Relaxed structures from a DFT study of interstitial H in amorphous In-W-Zn oxide (In:W:Zn = 3:1:2)

They can include metastable forms and reference structures, such as a clean host or a free molecule. Learned potentials proposed many of the starting structures, and made any amorphous part.

A periodic cell (HIn30O95W10Zn20, charge +1), relaxed in HSE06:
156
Lattice="12.5605 0 0 0 12.5605 0 0 0 12.5605" pbc="T T T"
Zn 4.776 4.873 0.072
O 11.415 7.326 0.332
In 4.511 10.916 0.259
In 1.574 4.767 0.479
O 4.745 1.057 0.555
O 6.455 11.781 0.609
Zn 2.64 8.096 0.728
O 0.975 9.328 0.72
O 12.138 0.313 0.912
O 6.572 4.451 0.944
In 10.86 4.621 0.857
In 8.062 2.92 0.994
O 9.805 11.793 1.227
O 7.61 7.288 1.404
Zn 5.763 7.861 1.411
W 11.871 8.655 1.431
O 3.545 4.25 1.467
O 2.115 6.505 1.481
O 4.134 9.138 1.497
In 3.199 2.15 1.586
In 1.301 11.463 1.666
O 7.541 1.118 1.854
O 10.162 2.842 1.851
W 5.924 0.324 2.049
O 0.303 4.113 2.075
O 10.188 8.98 2.139
O 9.965 5.617 2.414
O 4.716 11.485 2.444
O 2.128 0.585 2.49
Zn 11.141 1.256 2.451
O 12.171 10.502 2.556
O 12.504 7.666 2.707
O 4.987 1.791 2.838
O 5.178 6.558 2.767
In 8.965 7.423 2.949
In 6.46 4.916 3.014
In 3.278 5.819 3.046
O 7.795 3.328 3.205
In 10.06 10.867 3.205
O 2.257 10.431 3.269
O 5.844 9.158 3.475
W 3.976 9.717 3.532
O 12.477 2.062 3.742
O 2.428 2.945 3.664
In 9.753 4.006 3.69
O 10.023 0.339 3.815
W 0.665 3.721 3.814
O 6.711 12.447 3.806
O 8.436 9.595 3.995
O 1.529 5.436 4.097
O 3.414 8.153 4.074
O 7.573 6.269 4.24
In 8.166 1.382 4.356
O 4.752 4.622 4.409
Zn 6.758 10.621 4.429
In 1.793 0.909 4.508
O 11.68 4.542 4.472
In 12.29 6.618 4.539
Zn 5.908 7.456 4.457
In 4.429 2.626 4.627
In 0.514 10.314 4.625
O 10.26 7.212 4.752
H 8.361 9.128 4.871
O 4.372 10.661 4.998
O 10.944 10.562 5.111
O 0.36 12.282 5.22
O 9.456 2.795 5.309
O 0.333 8.432 5.301
O 6.353 2.389 5.561
Zn 10.978 0.009 5.735
O 3.545 1.114 5.661
O 1.139 3.371 5.842
Zn 8.717 6.318 5.84
O 8.596 0.137 6.147
In 10.292 8.906 6.123
Zn 4.839 5.357 6.227
Zn 4.677 12.108 6.236
O 5.332 7.254 6.33
O 8.295 8.185 6.255
O 2.034 10.381 6.498
O 6.785 10.587 6.468
O 0.243 5.902 6.622
O 2.88 5.369 6.785
Zn 0.814 7.897 7.016
O 6.253 0.426 7.277
In 10.042 3.103 7.262
W 1.411 4.483 7.261
O 9.415 5.247 7.289
W 6.39 2.262 7.395
O 5.813 4.187 7.399
O 9.482 10.576 7.369
O 10.919 1.046 7.507
In 6.682 8.589 7.476
W 8.068 11.59 7.452
Zn 3.844 7.584 7.645
O 11.379 8.013 7.612
O 1.489 0.478 7.84
O 12.022 3.61 7.838
Zn 11.195 6.06 7.792
O 7.993 2.552 7.991
W 1.764 11.247 7.994
O 3.797 11.928 7.957
Zn 0.068 1.722 8.248
O 2.372 3.171 8.25
O 2.111 7.928 8.297
Zn 3.331 1.32 8.355
O 0.101 10.758 8.389
O 4.938 8.945 8.604
O 5.162 2.234 8.775
O 7.377 10.114 8.949
O 0.933 5.17 9.04
Zn 11.76 9.212 9.04
O 8.327 12.513 9.032
Zn 8.696 5.928 9.088
O 7.636 7.616 9.121
Zn 10.036 0.865 9.289
O 4.303 6.354 9.261
In 5.496 4.715 9.414
In 4.85 10.857 9.422
O 10.042 2.817 9.619
O 2.478 10.653 9.607
O 10.629 5.844 9.696
O 10.003 9.514 9.752
In 11.769 4.008 10.031
In 1.777 6.832 10.026
O 0.462 2.245 10.159
O 7.411 4.926 10.204
W 8.414 9.052 10.245
O 3.128 1.319 10.361
In 2.432 3.365 10.411
O 0.112 8.246 10.449
O 5.76 12.37 10.472
Zn 8.473 3.296 10.622
In 4.729 7.889 10.607
O 4.662 3.679 11.026
Zn 11.052 7.16 11.023
In 5.165 1.655 11.097
O 2.459 5.254 11.247
O 5.104 9.804 11.226
In 1.337 9.907 11.221
O 9.941 12.554 11.172
O 8.86 7.578 11.297
O 2.739 8.227 11.33
O 0.093 11.721 11.275
In 7.65 12.302 11.313
In 1.402 0.777 11.479
O 8.028 10.238 11.511
O 7.445 1.889 11.602
O 12.237 4.731 11.953
O 5.553 6.706 12.139
O 9.067 4.378 12.302
In 7.639 6.022 12.287
O 11.159 10.003 12.441
W 10.985 11.77 12.447
O 1.926 2.552 12.518
O 2.496 11.511 12.471

A periodic cell (HIn30O95W10Zn20, charge -1), relaxed in r2SCAN:
156
Lattice="12.5605 0 0 0 12.5605 0 0 0 12.5605" pbc="T T T"
Zn 4.76 5.045 0.085
In 4.497 11.126 0.157
O 11.483 7.252 0.256
O 4.703 0.944 0.533
In 1.57 4.816 0.485
Zn 3 7.927 0.533
O 0.944 9.344 0.711
O 6.534 11.793 0.7
In 10.858 4.691 0.832
O 12.131 0.288 0.914
O 6.537 4.497 1.004
In 8.046 2.96 1.056
O 9.787 11.771 1.209
W 11.886 8.594 1.391
O 3.531 4.305 1.469
O 2.047 6.608 1.462
O 7.569 7.388 1.451
Zn 5.731 8.011 1.523
O 4.055 9.379 1.502
In 3.232 2.175 1.554
In 1.278 11.412 1.661
O 10.171 2.869 1.839
O 7.625 1.157 2.025
O 10.171 8.952 2.015
W 5.973 0.295 2.139
O 0.271 4.151 2.06
O 2.12 0.587 2.412
Zn 11.138 1.258 2.443
O 9.871 5.673 2.369
O 4.694 11.582 2.548
O 12.162 10.448 2.585
O 12.409 7.579 2.703
O 5.056 1.844 2.793
O 5.176 6.613 2.83
In 3.245 5.933 3.022
In 8.917 7.535 3.041
In 6.434 4.965 3.068
In 10.073 10.803 3.205
O 7.806 3.421 3.254
O 5.885 9.182 3.406
O 2.245 10.556 3.377
W 3.953 9.788 3.499
O 2.437 2.925 3.608
O 12.485 2.057 3.713
In 9.773 4.054 3.681
O 10.082 0.282 3.798
W 0.688 3.73 3.795
O 6.772 12.314 3.835
O 3.425 8.174 3.986
O 1.537 5.435 4.086
O 8.649 9.489 4.165
In 8.215 1.33 4.311
O 7.514 6.355 4.329
In 1.782 0.86 4.44
O 4.719 4.624 4.402
Zn 6.971 10.451 4.436
O 11.689 4.551 4.484
Zn 5.825 7.535 4.494
In 4.424 2.625 4.612
In 12.26 6.632 4.593
In 0.493 10.277 4.681
O 10.203 7.165 4.814
O 4.427 10.612 5.027
O 0.712 8.324 5.126
O 9.57 2.697 5.21
O 10.983 10.515 5.171
O 0.369 12.273 5.27
O 6.371 2.288 5.485
O 3.554 1.062 5.58
Zn 10.969 12.494 5.737
O 1.206 3.368 5.81
Zn 8.665 6.213 5.863
In 9.875 8.952 6.024
O 8.613 0.091 6.122
Zn 4.815 5.364 6.202
Zn 4.674 12.084 6.207
O 5.291 7.256 6.345
O 6.88 10.457 6.445
O 2.047 10.349 6.534
O 0.265 5.891 6.647
O 2.89 5.432 6.77
Zn 0.825 8.017 6.949
O 8.376 7.761 7.021
O 9.618 5.111 7.126
O 6.251 0.36 7.245
In 10.168 3.016 7.154
W 6.425 2.23 7.338
O 5.735 4.083 7.289
W 1.445 4.471 7.252
O 11.392 8.155 7.345
O 9.5 10.6 7.431
O 10.952 0.976 7.507
W 8.043 11.582 7.479
Zn 3.764 7.548 7.63
In 6.583 8.572 7.595
Zn 11.197 6.247 7.683
O 1.548 0.528 7.821
O 8.085 2.473 7.772
O 12.128 3.519 7.811
W 1.736 11.277 8.002
O 3.821 11.976 7.953
O 2.501 3.196 8.233
Zn 0.093 1.66 8.273
O 2.049 7.93 8.288
Zn 3.396 1.339 8.39
O 0.039 10.838 8.367
O 4.775 9.012 8.513
O 5.303 2.199 8.843
Zn 8.888 5.561 8.91
Zn 11.602 9.281 8.879
O 8.307 0.01 9.049
O 7.277 10.237 8.952
O 0.978 5.118 9.062
O 4.327 6.348 9.228
Zn 10.051 0.856 9.273
In 5.526 4.7 9.376
In 4.917 10.894 9.388
O 10.078 2.808 9.585
O 7.541 4.543 9.613
O 10.689 5.899 9.582
O 9.799 9.312 9.554
O 2.438 10.725 9.61
O 6.947 7.84 9.751
In 11.801 4.014 9.98
In 1.698 6.87 10.021
O 0.493 2.234 10.149
O 12.554 8.323 10.32
O 3.162 1.361 10.374
In 2.451 3.419 10.411
W 8.266 9.016 10.36
Zn 8.499 3.22 10.629
In 4.804 7.895 10.592
O 5.735 12.376 10.602
Zn 10.974 7.273 10.95
In 5.186 1.723 11.124
O 4.673 3.752 11.066
O 9.914 0.026 11.151
H 6.454 5.922 11.208
O 2.676 8.31 11.208
In 1.266 9.913 11.2
O 5.061 9.86 11.216
O 0.044 11.754 11.217
O 2.453 5.322 11.253
In 7.677 12.333 11.332
O 8.984 7.597 11.357
In 1.414 0.789 11.492
O 8.054 10.271 11.6
O 7.453 1.909 11.681
O 12.24 4.69 11.918
O 9.05 4.389 12.26
In 7.711 6.079 12.42
O 11.135 9.986 12.361
O 2.426 11.569 12.431
W 10.969 11.758 12.419
O 1.932 2.601 12.508
O 4.815 7.04 12.552

A periodic cell (HIn30O95W10Zn20, charge -1), relaxed in HSE06:
156
Lattice="12.5605 0 0 0 12.5605 0 0 0 12.5605" pbc="T T T"
Zn 4.76 5.029 0.094
O 11.518 7.281 0.247
In 4.493 11.096 0.168
O 4.706 0.967 0.539
In 1.558 4.801 0.476
Zn 3.01 7.91 0.528
O 0.942 9.355 0.703
O 6.511 11.806 0.686
In 10.849 4.644 0.845
O 12.127 0.282 0.928
O 6.533 4.505 1.026
In 8.025 2.958 1.073
O 9.802 11.77 1.22
O 2.063 6.578 1.446
W 11.897 8.601 1.392
O 3.513 4.281 1.462
O 7.573 7.387 1.48
Zn 5.725 7.99 1.531
O 4.076 9.359 1.501
In 3.219 2.162 1.556
In 1.284 11.415 1.656
O 10.163 2.855 1.851
O 7.599 1.164 2.019
O 10.19 8.942 2.016
W 5.96 0.294 2.121
O 0.295 4.117 2.063
O 2.111 0.587 2.415
O 9.876 5.66 2.359
Zn 11.142 1.25 2.459
O 4.704 11.575 2.536
O 12.171 10.443 2.576
O 12.423 7.585 2.69
O 5.033 1.82 2.797
O 5.159 6.596 2.842
In 3.243 5.893 3.002
In 8.935 7.534 3.045
In 6.439 4.968 3.087
In 10.094 10.798 3.205
O 7.804 3.426 3.25
O 2.253 10.537 3.34
O 5.878 9.187 3.43
W 3.96 9.784 3.501
O 2.431 2.917 3.631
O 12.487 2.063 3.739
In 9.771 4.048 3.669
O 10.083 0.269 3.812
W 0.688 3.723 3.798
O 6.776 12.321 3.805
O 3.431 8.19 3.992
O 1.543 5.421 4.073
O 8.673 9.501 4.144
In 8.219 1.315 4.308
O 7.524 6.352 4.319
In 1.804 0.857 4.434
O 4.73 4.602 4.402
O 11.691 4.559 4.45
Zn 6.995 10.463 4.422
Zn 5.828 7.529 4.497
In 4.433 2.611 4.606
In 12.268 6.633 4.578
In 0.513 10.264 4.659
O 10.215 7.17 4.805
O 4.385 10.625 5.017
O 0.701 8.323 5.122
O 9.557 2.707 5.195
O 11.009 10.509 5.162
O 0.406 12.253 5.237
O 6.363 2.286 5.5
O 3.555 1.067 5.581
Zn 11.018 12.485 5.73
O 1.174 3.394 5.817
Zn 8.666 6.244 5.872
In 9.893 8.962 6.008
O 8.544 0.12 6.126
Zn 4.808 5.364 6.196
Zn 4.656 12.077 6.229
O 5.302 7.252 6.351
O 6.854 10.498 6.423
O 0.249 5.89 6.627
O 2.035 10.331 6.57
O 2.878 5.397 6.78
Zn 0.816 8.009 6.946
O 8.354 7.825 6.954
In 10.173 3.013 7.124
O 9.609 5.109 7.128
O 6.229 0.388 7.287
W 6.427 2.24 7.338
O 5.742 4.088 7.284
W 1.421 4.483 7.256
O 11.386 8.157 7.349
O 9.471 10.62 7.395
O 10.961 0.994 7.488
W 8.029 11.597 7.479
Zn 3.792 7.552 7.649
In 6.59 8.622 7.578
Zn 11.193 6.247 7.696
O 1.559 0.515 7.83
O 8.08 2.493 7.76
O 12.106 3.525 7.815
W 1.735 11.268 8.022
O 3.819 11.948 7.984
Zn 0.113 1.675 8.26
O 2.442 3.205 8.252
O 2.058 7.886 8.27
Zn 3.397 1.326 8.404
O 0.033 10.862 8.363
O 4.795 9.005 8.529
O 5.285 2.237 8.832
Zn 8.901 5.442 8.924
Zn 11.595 9.299 8.872
O 7.217 10.313 8.911
O 8.332 0.024 9.04
O 0.923 5.155 9.036
Zn 10.059 0.88 9.264
O 4.369 6.346 9.251
In 5.505 4.664 9.362
In 5.003 10.898 9.374
O 9.763 9.305 9.507
O 10.072 2.825 9.603
O 7.506 4.517 9.649
O 10.674 5.884 9.598
O 2.4 10.705 9.619
O 6.985 7.902 9.744
In 11.803 4.008 9.985
In 1.699 6.869 10.008
O 0.487 2.232 10.156
O -0.001 8.333 10.303
O 3.158 1.363 10.382
In 2.439 3.394 10.418
W 8.298 8.999 10.4
In 4.801 7.907 10.593
O 5.748 12.405 10.588
Zn 8.491 3.209 10.662
Zn 11.006 7.26 10.947
In 5.177 1.724 11.135
O 4.672 3.749 11.071
O 9.93 0.027 11.17
O 2.397 5.291 11.225
H 6.571 6.034 11.182
O 2.67 8.291 11.205
In 1.264 9.9 11.208
O 5.045 9.871 11.205
O 0.057 11.755 11.251
In 7.681 12.354 11.302
O 9.011 7.656 11.419
In 1.419 0.78 11.491
O 8.044 10.306 11.565
O 7.448 1.903 11.702
O 12.216 4.668 11.935
O 9.034 4.38 12.298
O 11.132 10.001 12.367
O 2.442 11.571 12.444
W 10.972 11.764 12.434
O 1.929 2.578 12.508
In 7.716 6.07 12.477
O 4.824 7.022 12.534

A periodic cell (HIn30O95W10Zn20, charge -1), relaxed in r2SCAN:
156
Lattice="12.5605 0 0 0 12.5605 0 0 0 12.5605" pbc="T T T"
Zn 4.825 4.943 0.093
In 4.514 11.117 0.113
O 11.57 7.276 0.293
In 1.619 4.827 0.491
O 4.683 0.934 0.557
Zn 2.736 8.159 0.663
O 1 9.348 0.719
O 6.503 11.772 0.707
O 12.155 0.317 0.906
In 10.957 4.629 0.914
In 8.088 2.899 1.02
O 6.656 4.474 0.953
O 9.82 11.796 1.236
W 11.906 8.616 1.43
O 3.579 4.298 1.479
O 2.138 6.601 1.462
O 7.557 7.626 1.492
Zn 5.697 8.059 1.462
O 4.12 9.314 1.459
In 3.233 2.175 1.575
In 1.296 11.448 1.667
O 10.183 2.861 1.928
O 7.615 1.123 1.987
O 10.204 8.951 2.047
W 5.961 0.273 2.146
O 0.315 4.159 2.066
O 9.831 5.654 2.329
O 2.141 0.593 2.454
Zn 11.162 1.258 2.484
O 12.181 10.472 2.573
O 4.688 11.54 2.565
O 5.219 6.614 2.745
O 12.471 7.612 2.737
O 5.051 1.825 2.815
In 6.451 4.938 3.022
In 8.91 7.545 3.049
In 3.288 5.94 3.052
O 7.795 3.369 3.249
In 10.098 10.823 3.22
O 2.251 10.479 3.304
O 5.874 9.22 3.499
W 3.985 9.783 3.54
O 2.456 2.945 3.63
O 12.51 2.07 3.727
In 9.732 4.093 3.719
W 0.697 3.75 3.827
O 6.766 12.328 3.839
O 10.093 0.296 3.851
O 3.453 8.146 3.979
O 1.554 5.45 4.097
O 8.679 9.519 4.171
In 8.213 1.368 4.304
O 7.525 6.311 4.316
O 4.725 4.662 4.387
Zn 7.021 10.481 4.443
In 1.805 0.901 4.477
O 11.687 4.572 4.465
Zn 5.854 7.498 4.461
In 4.433 2.655 4.611
In 12.264 6.642 4.618
In 0.544 10.262 4.673
O 10.199 7.149 4.816
O 4.301 10.624 5.078
O 0.701 8.321 5.192
O 11.036 10.508 5.166
O 0.411 12.261 5.244
O 9.525 2.763 5.27
O 6.362 2.304 5.498
O 3.566 1.112 5.632
Zn 11.033 12.484 5.742
O 1.171 3.385 5.821
Zn 8.642 6.207 5.893
In 9.899 8.96 6.012
O 8.482 0.208 6.138
Zn 4.774 5.395 6.194
Zn 4.653 12.093 6.228
O 5.28 7.272 6.322
O 6.779 10.522 6.417
O 2.025 10.338 6.544
O 0.2 5.894 6.685
O 2.843 5.438 6.782
O 8.351 7.821 6.942
Zn 0.757 8.001 7.021
In 10.111 3.023 7.217
O 6.174 0.387 7.306
W 6.36 2.247 7.342
O 5.689 4.104 7.273
W 1.396 4.483 7.283
O 9.494 5.137 7.256
O 9.409 10.648 7.302
O 11.337 8.139 7.412
O 10.96 0.945 7.474
W 7.967 11.631 7.453
Zn 3.749 7.552 7.601
In 6.586 8.598 7.58
Zn 11.116 6.224 7.737
O 1.517 0.518 7.83
O 12.098 3.531 7.83
O 7.98 2.544 7.894
W 1.727 11.265 8.012
O 3.787 11.96 7.965
O 2.448 3.196 8.243
Zn 0.075 1.676 8.274
O 2.048 7.929 8.302
Zn 3.349 1.334 8.382
O 0.032 10.825 8.384
O 4.782 8.964 8.529
O 5.206 2.244 8.829
Zn 11.591 9.275 8.935
O 7.181 10.317 8.904
O 8.298 0.03 9.044
O 0.949 5.12 9.094
Zn 8.762 5.641 9.059
Zn 10.104 0.746 9.244
O 4.301 6.339 9.213
In 5.428 4.641 9.35
In 4.933 10.873 9.362
O 10.056 2.737 9.475
O 9.799 9.643 9.492
O 2.439 10.683 9.607
O 10.635 5.87 9.652
O 7.119 7.826 9.716
O 7.416 4.648 9.891
In 11.727 3.992 10.032
In 1.751 6.855 10.034
O 0.441 2.237 10.174
O 0.026 8.319 10.336
W 8.349 9.118 10.338
O 3.107 1.359 10.371
Zn 8.369 3.014 10.379
In 2.394 3.414 10.418
In 4.823 7.889 10.554
O 5.649 12.349 10.635
Zn 11.063 7.216 10.999
O 9.933 0.018 11.15
In 5.123 1.7 11.14
O 4.642 3.722 11.078
O 5.075 9.827 11.195
In 1.278 9.915 11.19
O 0.052 11.751 11.218
O 2.499 5.316 11.257
O 9.203 7.884 11.345
O 2.725 8.271 11.279
In 7.638 12.343 11.273
In 1.388 0.797 11.517
O 7.377 1.867 11.616
O 8.001 10.331 11.593
H 8.981 4.734 11.867
O 12.279 4.743 11.932
O 9.409 3.855 12.07
O 5.44 6.812 12.27
In 7.602 6.333 12.409
O 11.173 10 12.399
O 2.438 11.562 12.431
W 10.983 11.771 12.429
O 1.926 2.603 12.529

A periodic cell (HIn30O95W10Zn20, charge -1), relaxed in HSE06:
156
Lattice="12.5605 0 0 0 12.5605 0 0 0 12.5605" pbc="T T T"
Zn 4.875 4.911 0.109
In 4.5 11.079 0.152
O 11.636 7.302 0.304
In 1.62 4.808 0.483
O 4.695 0.956 0.561
Zn 2.684 8.163 0.717
O 1.008 9.377 0.725
O 6.47 11.748 0.682
O 12.149 0.331 0.911
In 10.952 4.596 0.92
In 8.082 2.909 0.998
O 6.652 4.454 1.004
O 9.832 11.802 1.243
W 11.922 8.635 1.444
O 3.58 4.274 1.471
O 2.154 6.558 1.464
O 7.563 7.653 1.522
Zn 5.692 8.014 1.491
O 4.118 9.281 1.476
In 3.236 2.165 1.576
In 1.305 11.457 1.674
O 7.57 1.125 1.85
O 10.182 2.861 1.93
O 10.23 8.943 2.042
W 5.968 0.274 2.12
O 0.339 4.135 2.069
O 9.837 5.631 2.318
O 2.14 0.6 2.454
Zn 11.169 1.269 2.49
O 4.713 11.518 2.541
O 12.191 10.488 2.575
O 12.508 7.65 2.745
O 5.039 1.787 2.827
O 5.222 6.577 2.788
In 3.301 5.896 3.04
In 8.927 7.547 3.044
In 6.459 4.894 3.051
O 7.806 3.307 3.249
In 10.117 10.853 3.212
O 2.257 10.473 3.29
O 5.864 9.202 3.547
W 3.989 9.768 3.54
O 12.521 2.077 3.745
O 2.453 2.935 3.659
In 9.729 4.084 3.707
W 0.698 3.748 3.828
O 6.82 12.351 3.781
O 10.085 0.325 3.857
O 3.439 8.156 3.973
O 1.568 5.437 4.089
O 8.704 9.57 4.103
In 8.227 1.385 4.342
O 7.566 6.244 4.274
O 4.736 4.615 4.395
O 11.693 4.581 4.423
Zn 7.035 10.486 4.435
In 1.828 0.897 4.47
Zn 5.914 7.469 4.49
In 4.439 2.618 4.614
In 12.289 6.644 4.605
In 0.563 10.265 4.667
O 10.232 7.157 4.77
O 4.269 10.631 5.058
O 0.65 8.343 5.229
O 11.056 10.534 5.153
O 0.445 12.259 5.23
O 9.505 2.822 5.303
O 6.355 2.294 5.517
O 3.566 1.098 5.643
Zn 11.077 12.501 5.749
O 1.132 3.42 5.829
Zn 8.672 6.202 5.879
In 9.93 8.972 5.942
O 8.454 0.214 6.146
Zn 4.739 5.373 6.196
O 5.271 7.241 6.335
Zn 4.645 12.061 6.257
O 6.704 10.576 6.415
O 8.236 7.936 6.575
O 2.037 10.343 6.566
O 0.165 5.906 6.675
O 2.808 5.42 6.804
Zn 0.727 7.964 7.047
O 9.335 10.612 7.245
O 6.159 0.401 7.329
In 10.074 3.077 7.257
O 5.645 4.074 7.282
W 1.357 4.493 7.295
O 9.44 5.193 7.316
W 6.343 2.248 7.352
O 11.275 8.14 7.442
W 7.936 11.631 7.43
O 10.957 0.966 7.469
In 6.617 8.583 7.559
Zn 3.778 7.528 7.657
O 12.068 3.543 7.834
Zn 11.087 6.208 7.778
O 1.535 0.511 7.858
O 7.957 2.529 7.891
W 1.748 11.259 8.026
O 3.8 11.911 8.007
Zn 0.074 1.687 8.27
O 2.384 3.213 8.262
O 2.053 7.894 8.307
Zn 3.348 1.315 8.406
O 0.052 10.846 8.364
O 4.867 8.882 8.623
O 5.182 2.234 8.833
Zn 11.602 9.303 8.92
O 7.183 10.27 8.882
O 8.284 12.549 9.027
O 0.872 5.16 9.071
Zn 10.077 0.729 9.227
Zn 8.656 5.912 9.167
O 4.344 6.317 9.258
In 5.434 4.612 9.368
O 7.66 7.725 9.365
In 4.963 10.825 9.387
O 10.056 2.715 9.479
O 9.917 9.958 9.572
O 2.416 10.639 9.617
O 10.614 5.859 9.699
O 7.411 4.619 9.812
In 11.7 3.99 10.04
In 1.669 6.856 10.035
O 0.436 2.255 10.183
O 0.024 8.342 10.329
W 8.499 9.199 10.251
O 3.095 1.36 10.385
Zn 8.359 3.036 10.35
In 2.384 3.397 10.424
In 4.666 7.859 10.643
O 5.641 12.334 10.622
Zn 11.099 7.194 11.021
In 5.116 1.679 11.138
O 4.63 3.703 11.086
O 9.917 0.015 11.181
O 2.429 5.297 11.222
O 4.998 9.797 11.215
In 1.259 9.928 11.207
O 0.056 11.775 11.234
O 9.338 8.062 11.324
O 2.649 8.23 11.315
In 7.612 12.342 11.292
In 1.382 0.806 11.522
O 7.893 10.306 11.497
O 7.359 1.863 11.575
H 8.979 4.711 11.877
O 12.259 4.719 11.951
O 9.394 3.835 12.081
O 5.444 6.807 12.279
In 7.665 6.37 12.443
O 11.203 10.033 12.429
O 2.443 11.57 12.447
W 10.987 11.79 12.441
O 1.929 2.59 12.537

A periodic cell (HIn30O95W10Zn20, charge -1), relaxed in r2SCAN:
156
Lattice="12.5605 0 0 0 12.5605 0 0 0 12.5605" pbc="T T T"
O 1.986 2.558 0.004
Zn 4.694 4.926 0.08
O 11.572 7.338 0.171
In 4.527 11.279 0.163
O 4.743 0.958 0.552
In 1.59 4.749 0.557
Zn 2.705 8.1 0.682
O 1.008 9.338 0.742
O 6.623 11.846 0.795
O 6.53 4.467 0.878
In 10.897 4.654 0.902
O 12.14 0.285 0.964
In 8.077 2.978 1.11
O 9.782 11.762 1.221
Zn 5.786 7.972 1.393
W 11.899 8.593 1.408
O 4.13 9.289 1.385
O 3.571 4.253 1.547
O 2.128 6.543 1.499
O 7.596 7.212 1.458
In 3.287 2.14 1.631
In 1.284 11.446 1.701
O 10.224 2.85 1.928
O 10.185 8.93 2.007
O 7.664 1.21 2.18
O 0.346 4.057 2.159
W 6.035 0.282 2.269
O 2.116 0.6 2.471
Zn 11.216 1.28 2.529
O 10.057 5.698 2.465
O 4.648 11.556 2.451
O 12.182 10.424 2.604
O 5.138 6.644 2.675
O 12.437 7.571 2.716
O 5.075 1.781 2.904
In 6.471 5.087 2.947
In 8.942 7.493 3.022
In 3.279 5.866 3.108
O 7.851 3.597 3.216
In 10.092 10.797 3.222
O 5.909 9.181 3.311
W 4.011 9.79 3.412
O 2.267 10.525 3.352
O 2.518 2.941 3.715
In 9.82 4.056 3.748
O 10.162 0.256 3.842
O 6.785 12.148 3.831
O 0.006 1.974 3.856
W 0.76 3.669 3.897
O 3.411 8.189 3.868
O 8.688 9.464 4.145
O 1.551 5.421 4.178
O 7.469 6.455 4.324
In 8.306 1.266 4.388
O 4.806 4.77 4.448
Zn 5.738 7.528 4.412
In 1.873 0.808 4.519
Zn 6.971 10.308 4.515
O 11.737 4.499 4.56
In 12.27 6.579 4.623
In 0.536 10.159 4.668
In 4.573 2.73 4.762
O 10.215 7.127 4.836
O 4.493 10.572 4.97
O 11.032 10.471 5.18
O 9.596 2.694 5.28
O 0.732 8.246 5.267
O 6.592 2.01 5.408
O 0.564 12.105 5.432
O 3.661 1.026 5.541
Zn 8.629 6.226 5.84
Zn 11.093 12.405 5.841
O 1.221 3.331 5.899
In 9.842 8.925 5.994
O 8.735 12.53 6.127
O 4.953 7.567 6.172
Zn 4.714 12.057 6.168
Zn 4.882 5.483 6.394
O 6.96 10.315 6.506
O 2.333 10.148 6.608
O 5.097 3.397 6.813
O 0.188 5.845 6.798
O 2.894 5.404 6.912
O 8.367 7.772 7.003
Zn 0.632 7.837 7.115
Zn 3.466 8.516 7.118
O 6.331 0.192 7.21
In 10.149 3.017 7.244
O 9.484 5.092 7.182
W 6.341 2.121 7.312
W 1.447 4.448 7.333
O 11.271 8.14 7.443
O 9.578 10.52 7.514
W 8.075 11.51 7.471
O 10.992 0.97 7.559
In 6.47 8.188 7.622
O 1.605 0.527 7.813
O 7.855 2.873 7.842
O 6.289 5.832 7.794
Zn 10.994 6.237 7.835
O 12.117 3.526 7.915
W 1.767 11.264 7.917
O 3.874 11.931 7.949
O 0.038 10.85 8.066
Zn 0.147 1.668 8.325
O 2.455 3.111 8.286
Zn 3.431 1.315 8.415
O 2.011 7.947 8.355
Zn 8.064 5.264 8.458
O 4.749 9.007 8.553
Zn 11.242 9.65 8.654
O 5.368 1.958 8.863
O 8.324 0.011 8.983
O 7.29 10.215 9.029
O 1.135 5.064 9.201
Zn 10.027 0.875 9.312
In 5.156 10.976 9.309
O 10.007 2.827 9.593
H 0.48 8.277 9.554
O 2.286 10.763 9.559
In 5.351 5.335 9.664
O 10.811 5.863 9.697
In 2.457 6.576 9.844
O 9.789 9.501 9.842
O 6.851 7.854 9.854
In 11.809 4.045 10.051
O 0.481 2.225 10.214
O 7.397 4.949 10.25
O 12.414 8.686 10.183
O 3.2 1.302 10.414
W 8.187 9.064 10.432
In 2.488 3.347 10.451
In 4.764 8.084 10.632
Zn 8.51 3.357 10.698
O 5.844 12.385 10.684
Zn 10.917 7.298 10.908
O 4.73 3.735 10.97
In 5.27 1.75 11.124
In 1.294 9.965 11.232
O 4.899 10.021 11.175
O 0.023 11.794 11.215
O 9.896 12.553 11.173
O 2.62 8.23 11.269
O 2.671 5.21 11.42
O 8.914 7.581 11.354
In 1.434 0.789 11.52
In 7.734 12.358 11.516
O 7.526 1.939 11.747
O 7.868 10.204 11.743
O 12.304 4.604 12.029
O 5.494 6.78 12.182
In 7.638 6.035 12.25
O 9.104 4.396 12.357
O 11.208 10.011 12.431
O 2.401 11.569 12.453
W 10.994 11.775 12.451
